Computed values

SiO2(101) surface (α-cristobalite) bearing 4.9 OH/nm² as single silanols, reaction O-WCl4* + SiH4 → O-WHCl3* + SiH3Cl (ligand swap with a co-reactant; following O-H* + WCl5 → O-WCl4* + HCl; the grafted W is bonded to one O and one OH of the surface), 1.63 nm² cell | transition-state theory on HSE06-D3(BJ)//r²SCAN+rVV10 with a ωB97M-V cluster correction (remark: not checked against measurements) | log10 of the rate constant in s⁻¹ from the adsorbed state at 300 °C 4.6 | log10 of the rate constant in s⁻¹ from the adsorbed state at 400 °C 5.7
hydrogen-passivated silicon (001) 2×1 surface having SB steps with rebonded edge atoms, reaction GeH2(g) + H* → GeH3* (insertion in a surface bond) at a surface Si atom that is rebonded to a step, 4.73 nm² cell | transition-state theory on rev-vdW-DF2//r²SCAN+rVV10 (remark: not checked against measurements) | log10 of the rate constant in s⁻¹ from the adsorbed state at 400 °C 10.6 | log10 of the rate constant in s⁻¹ from the adsorbed state at 600 °C 11.1 | log10 of the rate constant in s⁻¹ from the adsorbed state at 800 °C 11.4 | log10 of the rate constant in s⁻¹ from the adsorbed state at 1000 °C 11.7
otherwise H-saturated Si(001)(2×1), reaction SiHCl(g) → SiHCl* (addition to dangling bonds; the Si atom bridges the two sites) at the two atoms of one dimer (bare Ge and bare Ge), 2.36 nm² cell | transition-state theory on ωB97M-V//r²SCAN+rVV10 (remark: r2SCAN+rVV10 missed its lab check on barriers; a barrierless path may exist) | log10 of the rate constant in s⁻¹ from the adsorbed state at 400 °C 11.4 | log10 of the rate constant in s⁻¹ from the adsorbed state at 600 °C 11.7 | log10 of the rate constant in s⁻¹ from the adsorbed state at 800 °C 11.9 | log10 of the rate constant in s⁻¹ from the adsorbed state at 1000 °C 12.0